Simulation summary

optB88-vdW predicts that tetragonal MoVIr$_{2}$ (P4/mmm, No. 123) has an average volume per atom of 14 Å³ per atom. HSE06 gives LaAu4 (I4/mmm) an average volume per atom of 22 Å³ per atom.